Q: What does DFT (PBEsol) give for ordered Hf0.5Zr0.5Cu in P4mm (with the lattice vectors of HfZrAg2)?
A: The room-temperature resistivity is 28 μΩ-cm.

Q: What does HSEsol give for Pt7Ga in Fm-3m?
A: The computed energy gap is 0.0 eV.

Q: What does r²SCAN+SOC give for CaYRh4 in F-43m?
A: The electronic density of states near the Fermi level (within about 0.4 eV) is 0.798 states/eV per atom.

Q: What does DFT (PBEsol) give for In2Al5P3Bi4 in R3m?
A: The incompressibility is 51 GPa.

Q: What does Stillinger-Weber (force field) give for ordered CdS0.25Te0.75 in Pmm2 (remark: without LO-TO splitting)?
A: The highest phonon wavenumber at q = 0 (without LO–TO splitting) is 346 1/cm.

Task: estimate the DFT (r2SCAN) result for ordered Cd0.5Mg0.5S0.5Se0.5 in R3m.
Answer: static dielectric constant 8

Q: What does HSE12s give for CrGeS2 in R-3m (remark: not the ground state)?
A: The average volume per atom is 20 Å3/atom.

Q: What does hybrid DFT (HSE06) give for FeSi2 in P4/mmm (remark: without LO-TO splitting)?
A: The highest phonon wavenumber at q = 0 (without LO–TO splitting) is 580 1/cm.